Computed values

NbV2Au2 (space group I4/mmm, #139) by r2SCAN -> resistivity times mean free path along worst axis 25.3 ×10⁻¹⁶ Ω m²
La2MnAgN (space group P4/mmm, #123) by r2SCAN -> resistivity times mean free path along worst axis 22.0 ×10⁻¹⁶ Ω m²
Fe2Al (space group Pnma) by r2SCAN -> resistivity times mean free path along worst axis 13.4 ×10⁻¹⁶ Ω m², spin polarisation of current 65 %
CaSc5Ga6 (space group C2/m, #12) by r2SCAN -> resistivity times mean free path along worst axis 23.7 ×10⁻¹⁶ Ω m²
Ba3AgGa2 (space group Cmmm, #65) by r2SCAN -> resistivity times mean free path along worst axis 42.1 ×10⁻¹⁶ Ω m²
AgZn2Ga3 (space group Fddd) by r2SCAN -> resistivity times mean free path along worst axis 16.2 ×10⁻¹⁶ Ω m²
Pd7Ga3 (space group C2/m) by r2SCAN -> resistivity times mean free path along worst axis 32.0 ×10⁻¹⁶ Ω m²
Mg2CuIn (space group I4/mmm) by r2SCAN -> resistivity times mean free path along worst axis 11.4 ×10⁻¹⁶ Ω m²